Al4Sc2GaInO12 (No. 2) / r2SCAN (remark: doubtful: the cell and its end members may not have kept one structure) / energy of mixing from InScAl2O6 and GaScAl2O6 in the P21/c structure: 11.66 meV/atom